Calculated properties

Task: estimate the PBEsol result for the (001) surface of VB (space group Pnma) (6.4 Å film).
Answer: DOS within ~0.2 eV of E<sub>F</sub> 0.756 states/eV per atom